Q: What does r²SCAN give for OsYGeSi in P21/m?
A: The number of 4p electrons per germanium atom in filled states is 2.9, the centroid of the occupied Ge 4p PDOS (EF = 0) is -3.38 eV, the number of 3p electrons per silicon atom in filled states is 2.7 and the centroid of the occupied Si 3p PDOS (EF = 0) is -4.60 eV.